Simulation summary

tetragonal Fe<sub>2</sub>IrPt in I4/mmm by r2SCAN -> 3d orbital population per Fe atom (occupied states) 6.5, DOS-weighted average of E − E<sub>F</sub> over occupied Fe 3d states -3.79 eV, 5d orbital population per Ir atom (occupied states) 8.1, DOS-weighted average of E − E<sub>F</sub> over occupied Ir 5d states -3.26 eV, 5d orbital population per Pt atom (occupied states) 9.0, DOS-weighted average of E − E<sub>F</sub> over occupied Pt 5d states -4.21 eV
hexagonal YRhZn in P-62m by r2SCAN -> 4d orbital population per Y atom (occupied states) 2.2, DOS-weighted average of E − E<sub>F</sub> over occupied Y 4d states -2.54 eV, 4d orbital population per Rh atom (occupied states) 8.6, DOS-weighted average of E − E<sub>F</sub> over occupied Rh 4d states -2.40 eV, 3d orbital population per Zn atom (occupied states) 10, DOS-weighted average of E − E<sub>F</sub> over occupied Zn 3d states -7.26 eV
monoclinic MoOI<sub>2</sub> in C2/m by r²SCAN+U+rVV10 -> 4d orbital population per Mo atom (occupied states) 4.2, DOS-weighted average of E − E<sub>F</sub> over occupied Mo 4d states -4.04 eV, 2p orbital population per O atom (occupied states) 4.8, DOS-weighted average of E − E<sub>F</sub> over occupied O 2p states -4.67 eV, 5p orbital population per I atom (occupied states) 5.2, DOS-weighted average of E − E<sub>F</sub> over occupied I 5p states -2.89 eV
monoclinic In<sub>2</sub>NbCl<sub>4</sub>F<sub>2</sub> in C2/m by r²SCAN+rVV10 -> 3p orbital population per Cl atom (occupied states) 5.4, VBM-referenced center of mass of the occupied Cl 3p partial DOS -4.03 eV, 2p orbital population per F atom (occupied states) 5.5, VBM-referenced center of mass of the occupied F 2p partial DOS -6.20 eV
orthorhombic Sr<sub>4</sub>PdAg<sub>3</sub> in Pmm2 by r2SCAN -> 4d orbital population per Pd atom (occupied states) 9.7, DOS-weighted average of E − E<sub>F</sub> over occupied Pd 4d states -2.51 eV, 4d orbital population per Ag atom (occupied states) 9.9, DOS-weighted average of E − E<sub>F</sub> over occupied Ag 4d states -5.06 eV
monoclinic Y<sub>2</sub>ZrNbN<sub>4</sub> in P2/m by r2SCAN -> 2p orbital population per N atom (occupied states) 4.1, DOS-weighted average of E − E<sub>F</sub> over occupied N 2p states -4.65 eV
orthorhombic La<sub>2</sub>CoSi<sub>3</sub> in Fmmm by r2SCAN -> 3p orbital population per Si atom (occupied states) 2.9, DOS-weighted average of E − E<sub>F</sub> over occupied Si 3p states -2.97 eV
orthorhombic SmPtGe in Pnma by r2SCAN -> 4p orbital population per Ge atom (occupied states) 3.0, DOS-weighted average of E − E<sub>F</sub> over occupied Ge 4p states -3.06 eV
rhombohedral CsPu(SO<sub>4</sub>)<sub>2</sub> in R-3 by r²SCAN+U -> 5p orbital population per Cs atom (occupied states) 6.0, VBM-referenced center of mass of the occupied Cs 5p partial DOS -7.24 eV, 6d orbital population per Pu atom (occupied states) 1.1, VBM-referenced center of mass of the occupied Pu 6d partial DOS -6.12 eV, 5f orbital population per Pu atom (occupied states) 5.2, VBM-referenced center of mass of the occupied Pu 5f partial DOS -0.49 eV
tetragonal Cs<sub>2</sub>OsO<sub>2</sub>Br<sub>4</sub> in I4/mmm by r²SCAN+rVV10 -> 5p orbital population per Cs atom (occupied states) 6.0, VBM-referenced center of mass of the occupied Cs 5p partial DOS -6.95 eV, 5d orbital population per Os atom (occupied states) 5.6, VBM-referenced center of mass of the occupied Os 5d partial DOS -4.10 eV, 2p orbital population per O atom (occupied states) 4.6, VBM-referenced center of mass of the occupied O 2p partial DOS -3.35 eV
monoclinic Cs<sub>2</sub>Ag<sub>2</sub>Ni(SCN)<sub>6</sub>·2H<sub>2</sub>O in P2<sub>1</sub>/c by r²SCAN+rVV10 -> 5p orbital population per Cs atom (occupied states) 6.0, VBM-referenced center of mass of the occupied Cs 5p partial DOS -7.55 eV, 4d orbital population per Ag atom (occupied states) 9.9, VBM-referenced center of mass of the occupied Ag 4d partial DOS -2.69 eV, 3d orbital population per Ni atom (occupied states) 8.2, VBM-referenced center of mass of the occupied Ni 3d partial DOS -2.08 eV
LiU2PuS4 in P2/m by r2SCAN -> 3p orbital population per S atom (occupied states) 4.4, DOS-weighted average of E − E<sub>F</sub> over occupied S 3p states -4.48 eV
tetragonal MgCoGaO<sub>4</sub> in P4<sub>1</sub>22 by r²SCAN+U -> 2p orbital population per O atom (occupied states) 5.1, VBM-referenced center of mass of the occupied O 2p partial DOS -2.90 eV
rhombohedral GaVF<sub>6</sub> in R-3 by r²SCAN+U -> 4s orbital population per Ga atom (occupied states) 0.4, VBM-referenced center of mass of the occupied Ga 4s partial DOS -8.29 eV, 4p orbital population per Ga atom (occupied states) 0.5, VBM-referenced center of mass of the occupied Ga 4p partial DOS -6.25 eV, 3d orbital population per V atom (occupied states) 2.9, VBM-referenced center of mass of the occupied V 3d partial DOS -2.21 eV
Rb2MgZnCl6 in R-3m by r²SCAN+rVV10 -> 4p orbital population per Rb atom (occupied states) 6.0, VBM-referenced center of mass of the occupied Rb 4p partial DOS -8.57 eV, 3d orbital population per Zn atom (occupied states) 10, VBM-referenced center of mass of the occupied Zn 3d partial DOS -5.02 eV, 3p orbital population per Cl atom (occupied states) 5.7, VBM-referenced center of mass of the occupied Cl 3p partial DOS -1.39 eV
orthorhombic Rb<sub>2</sub>Zn<sub>2</sub>F<sub>7</sub> in Cmmm by r2SCAN -> 4p orbital population per Rb atom (occupied states) 6.0, DOS-weighted average of E − E<sub>F</sub> over occupied Rb 4p states -7.78 eV, 3d orbital population per Zn atom (occupied states) 9.8, DOS-weighted average of E − E<sub>F</sub> over occupied Zn 3d states -4.34 eV, 2p orbital population per F atom (occupied states) 5.7, DOS-weighted average of E − E<sub>F</sub> over occupied F 2p states -2.17 eV
Bi3Sb in R3m by r²SCAN+rVV10 -> 5p orbital population per Sb atom (occupied states) 3.3, DOS-weighted average of E − E<sub>F</sub> over occupied Sb 5p states -2.78 eV
C8H12CdN8O4 in P21/c by r²SCAN+rVV10 -> 4d orbital population per Cd atom (occupied states) 10, VBM-referenced center of mass of the occupied Cd 4d partial DOS -6.66 eV, 2p orbital population per C atom (occupied states) 2.8, VBM-referenced center of mass of the occupied C 2p partial DOS -4.86 eV, 2p orbital population per O atom (occupied states) 5.1, VBM-referenced center of mass of the occupied O 2p partial DOS -4.60 eV
Li2Lu3Ge3 in Cmcm by r2SCAN -> 4p orbital population per Ge atom (occupied states) 3.3, DOS-weighted average of E − E<sub>F</sub> over occupied Ge 4p states -2.45 eV
monoclinic VMo<sub>2</sub> in C2/m by r2SCAN -> 3d orbital population per V atom (occupied states) 3.8, DOS-weighted average of E − E<sub>F</sub> over occupied V 3d states -1.74 eV, 4d orbital population per Mo atom (occupied states) 5.3, DOS-weighted average of E − E<sub>F</sub> over occupied Mo 4d states -2.53 eV
tetragonal HfIr<sub>2</sub>Au in P4/mmm by r2SCAN -> 5d orbital population per Hf atom (occupied states) 3.0, DOS-weighted average of E − E<sub>F</sub> over occupied Hf 5d states -3.60 eV, 5d orbital population per Ir atom (occupied states) 8.0, DOS-weighted average of E − E<sub>F</sub> over occupied Ir 5d states -2.83 eV, 5d orbital population per Au atom (occupied states) 9.4, DOS-weighted average of E − E<sub>F</sub> over occupied Au 5d states -5.62 eV
triclinic C<sub>10</sub>H<sub>15</sub>LiO<sub>2</sub>S in P-1 by r²SCAN+rVV10 -> 1s orbital population per H atom (occupied states) 0.7, VBM-referenced center of mass of the occupied H 1s partial DOS -5.54 eV, 2p orbital population per C atom (occupied states) 2.9, VBM-referenced center of mass of the occupied C 2p partial DOS -4.73 eV, 2p orbital population per O atom (occupied states) 4.4, VBM-referenced center of mass of the occupied O 2p partial DOS -4.35 eV
rhombohedral Ti<sub>4</sub>CrCo<sub>10</sub>Ge<sub>5</sub> in R-3m by r2SCAN -> 3d orbital population per Ti atom (occupied states) 3.0, DOS-weighted average of E − E<sub>F</sub> over occupied Ti 3d states -2.70 eV, 3d orbital population per Cr atom (occupied states) 5.1, DOS-weighted average of E − E<sub>F</sub> over occupied Cr 3d states -1.93 eV, 3d orbital population per Co atom (occupied states) 7.9, DOS-weighted average of E − E<sub>F</sub> over occupied Co 3d states -2.29 eV
rhombohedral Y<sub>3</sub>Pd<sub>8</sub>Au in R3m by r2SCAN -> 4d orbital population per Y atom (occupied states) 1.9, DOS-weighted average of E − E<sub>F</sub> over occupied Y 4d states -2.73 eV, 4d orbital population per Pd atom (occupied states) 9.3, DOS-weighted average of E − E<sub>F</sub> over occupied Pd 4d states -2.94 eV, 5d orbital population per Au atom (occupied states) 9.7, DOS-weighted average of E − E<sub>F</sub> over occupied Au 5d states -4.17 eV